Computed values

Task: estimate the PET-OMAD-S (machine-learned potential) result for Na8Se3O (Pm-3m) (remark: doubtful: the cell and its end members may not have kept one structure).
Answer: formation energy referenced to the Fm-3m phases of Na2O and Na2Se 64.61 meV/atom